DFT results

1. LaCu₂Al in P6₃/mmc, hexagonal: r²SCAN Fermi-level density of states 0.70 per eV per atom